First-principles data

r2SCAN run on SrO [P63/mmc] finished: mass density = 4.24 g/cm^3, formation energy with respect to competing phases = 86 meV per atom, E_coh = 5.21 eV per atom [lab value: SrO (Fm-3m): density 5.009 g/cm³ (298 K), cohesive energy 1002 kJ/mol (heats of formation)]